With DFT-PBEsol, we obtain for Ta$_{4}$NiP(101) (P4/mcc, No. 124) (thickness t = 5.7 Å) a workfunction of 4.20 eV. With TASK, we obtain for KRhSe$_{2}$(11-20) (R-3m, No. 166) (thickness t = 9.6 Å) an E$_{vac}$ − E$_{VBM}$ of 3.37 eV. With DFT-r2SCAN, we obtain for YAgS$_{2}$(001) (P-42$_{1}$m, No. 113) (thickness t = 4.1 Å) an E$_{vac}$ − E$_{VBM}$ of 6.21 eV. With DFT-HSE06, we obtain for the Va$_{\mathrm{In}}^{0}$ defect (site 1 of 4) in In$_{6}$N$_{5}$As (Cm, No. 8) (36-atom cell, μ$_{i}$ = μ$_{i}$(pure element)) (remark: doubtful: it includes the strain energy of another functional's geometry) a formation enthalpy of 2.90 eV. With v2-sregTM, we obtain for a (100)-oriented film of TiPt$_{5}$ (≈10 Å thick, Pt → Ir substitution at the outermost Pt sites) a workfunction of 5.25 eV. With r²SCAN+rVV10, we obtain for SrNiAl$_{2}$(11-20) (R3m, No. 160) (thickness t = 6.3 Å) a calculated E$_{gap}$ of 0.00 eV. With DFT-PBEsol, we obtain for the S$_{\mathrm{C}}$ defect (site 1 of 2) in Si$_{6}$C (R3m, No. 160) (site fraction 1/8) a DOS within ~0.4 eV of E$_{F}$ of 0.086 states/eV per atom. Calculations on the (100) surface of V8AlGe2 (C2/m) (10.8 Å film) with DFT-PBEsol yield a nearest-neighbor distance averaged over all atoms of 2.438 Å, a slab thickness between the outermost nuclei of 9.941 Å and a smallest interatomic separation of 2.277 Å. With DFT-HSE06, we obtain for Cs2KMoCl6 (Fm-3m) a ΔH$_{f}$ of -1.77 eV atom⁻¹. Calculations on the Va$_{\mathrm{Ba}}^{0}$ defect in BaSrZn$_{2}$ (R3m, No. 160) (supercell size: 28 atoms) with r²SCAN+SOC yield a DOS within ~0.4 eV of E$_{F}$ of 0.880 states/eV per atom. With DFT-HSE06, we obtain for SrLaPd$_{2}$As$_{2}$ (P-3m1, No. 164) (remark: doubtful: it includes the strain energy of another functional's geometry) a ΔH$_{f}$ of -1.34 eV atom⁻¹. With DFT-HSE06, we obtain for the Rh$_{\mathrm{i}}^{0}$ defect in Ca$_{2}$RuRh$_{3}$Si$_{4}$ (P-4m2, No. 115) (supercell size: 30 atoms) a DOS within ~0.4 eV of E$_{F}$ of 0.294 states/eV per atom.